DFT results

Within HSE06 on r2SCAN geometries, an In atom (bonded to 6 O at 2.08 to 2.28 Å) in underdense amorphous InGaZnO₄ of density 5.24 g/cm³ (quenched structure 2, no defects) (remark: such values missed their lab check, which had only other elements; a learned potential made the glass) is found to have a ¹¹⁵In quadrupolar coupling constant C_Q of -167 MHz.